compound	case	theory	remark	transition level above the valence band top at a hydrostatic volume change of -1.5% (0/-2) [eV]	transition level above the valence band top at a hydrostatic volume change of +1.5% (0/-2) [eV]	transition level above the valence band top at -2% biaxial strain in the (001) plane (0/-2) [eV]	transition level above the valence band top at +2% biaxial strain in the (001) plane (0/-2) [eV]	transition level above the valence band top at -1% strain under uniaxial stress along [100] in the most favourable orientation (0/-2) [eV]	transition level above the valence band top at +1% strain under uniaxial stress along [100] in the most favourable orientation (0/-2) [eV]
alpha-aluminum oxide	Ge_Al-Ge_Al, most stable configuration of each charge state	DFT-HSE06	the pair may not be bound; its two charges lie on unlike sites or axes; not checked against measurements	6.239	5.951	6.475	5.522	6.150	5.977